Simulation summary

r²SCAN ΔSCF on r²SCAN+rVV10 geometries gives a surface Ga atom (bonded to 3 N, and to C of the adsorbate; 0.1 Å above the adsorbate-free surface's top heavy atom) beside intact adsorbed AlEt3 on pristine GaN (10$\bar{1}$0) facet (at a coverage of 1.01/nm²) (remark: its lab check passed, but had no case like this; at best metastable, as a reacted form is lower) a ΔE$_B$(Ga 2p3/2) relative to the substrate line of 0.16 eV, a Ga 2p3/2 BE shift from the substrate line (initial-state part only) of 0.10 eV and a final-state (screening) contribution to the Ga 2p3/2 binding energy shift from the substrate line of 0.06 eV.